Mo(PhMe)2 adsorbed on Mo(110) by rev-vdW-DF2 (remark: this method missed its lab check on binding energies) → G_ads (harmonic), 10 Pa, 200 °C -0.82 eV, G_ads (harmonic), 10 Pa, 300 °C -0.55 eV, G_ads (harmonic), 10 Pa, 400 °C -0.28 eV
C2H2 surface species on an WSi2(112) slab (tetragonal, Si-terminated) by rev-vdW-DF2 (remark: this method missed its lab check on binding energies) → G_ads (harmonic), 10 Pa, 200 °C -0.97 eV, G_ads (harmonic), 10 Pa, 300 °C -0.71 eV, G_ads (harmonic), 10 Pa, 400 °C -0.44 eV
atomic F adsorbed on Si-terminated C54-TiSi2(111) by RPBE//rev-vdW-DF2 (remark: the same calculation in rev-vdW-DF2 missed its lab check on binding energies) → G_ads (harmonic), 10 Pa, 200 °C -3.68 eV, G_ads (harmonic), 10 Pa, 300 °C -3.48 eV, G_ads (harmonic), 10 Pa, 400 °C -3.27 eV
atomic Cl adsorbate/Al3Sc(111) (mixed Al/Sc termination) by RPBE//rev-vdW-DF2 (remark: the same calculation in rev-vdW-DF2 missed its lab check on binding energies) → G_ads (harmonic), 10 Pa, 200 °C -2.55 eV, G_ads (harmonic), 10 Pa, 300 °C -2.35 eV, G_ads (harmonic), 10 Pa, 400 °C -2.15 eV
adsorbed MoOCl3 on the Mo–Si-terminated t-MoSi2(110) surface (t = tetragonal) by optB88-vdW//rev-vdW-DF2 (remark: the same calculation in rev-vdW-DF2 missed its lab check on binding energies) → G_ads (harmonic), 10 Pa, 200 °C -3.01 eV, G_ads (harmonic), 10 Pa, 300 °C -2.69 eV, G_ads (harmonic), 10 Pa, 400 °C -2.38 eV
SiCl2(ads) on Mo3Si(110) with Si termination by optB88-vdW//rev-vdW-DF2 (remark: the same calculation in rev-vdW-DF2 missed its lab check on binding energies) → G_ads (harmonic), 10 Pa, 200 °C -1.00 eV, G_ads (harmonic), 10 Pa, 300 °C -0.74 eV, G_ads (harmonic), 10 Pa, 400 °C -0.48 eV
H2O adsorbed on the Ru (10-15) facet by r2SCAN+rVV10//rev-vdW-DF2 (remark: the same calculation in rev-vdW-DF2 missed its lab check on binding energies) → G_ads (harmonic), 10 Pa, 200 °C 0.06 eV, G_ads (harmonic), 10 Pa, 300 °C 0.27 eV, G_ads (harmonic), 10 Pa, 400 °C 0.48 eV
TiCl3(ads) on Al3Ti(110) with Al termination by rev-vdW-DF2 (remark: this method missed its lab check on binding energies) → G_ads (harmonic), 10 Pa, 200 °C -1.26 eV, G_ads (harmonic), 10 Pa, 300 °C -0.99 eV, G_ads (harmonic), 10 Pa, 400 °C -0.72 eV
CH3CH2CH2CH3/RuSi(110) (CsCl-type, Ru/Si-terminated) by optB88-vdW//rev-vdW-DF2 (remark: the same calculation in rev-vdW-DF2 missed its lab check on binding energies) → G_ads (harmonic), 10 Pa, 200 °C 0.60 eV, G_ads (harmonic), 10 Pa, 300 °C 0.84 eV, G_ads (harmonic), 10 Pa, 400 °C 1.07 eV
Al(CH3CH(CH2)CH3)F2 adsorbed on Al/Ni-terminated NiAl(110) by rev-vdW-DF2 (remark: this method missed its lab check on binding energies) → G_ads (harmonic), 10 Pa, 200 °C -0.50 eV, G_ads (harmonic), 10 Pa, 300 °C -0.21 eV, G_ads (harmonic), 10 Pa, 400 °C 0.07 eV
Cu(dmap)2 adsorbed on Al-terminated θ-CuAl2(001), dmap: 1-dimethylamino-2-propoxide by rev-vdW-DF2 (remark: this method missed its lab check on binding energies) → G_ads (harmonic), 10 Pa, 200 °C -3.06 eV, G_ads (harmonic), 10 Pa, 300 °C -2.75 eV, G_ads (harmonic), 10 Pa, 400 °C -2.45 eV
Ni(tmeda)Cl2 adsorbed on Ni/Si-terminated NiSi(111), tmeda: tetramethylethylenediamine by RPBE//rev-vdW-DF2 (remark: the same calculation in rev-vdW-DF2 missed its lab check on binding energies; may be bound too weakly, as this method favours another spin) → G_ads (harmonic), 10 Pa, 200 °C 0.82 eV, G_ads (harmonic), 10 Pa, 300 °C 1.08 eV, G_ads (harmonic), 10 Pa, 400 °C 1.34 eV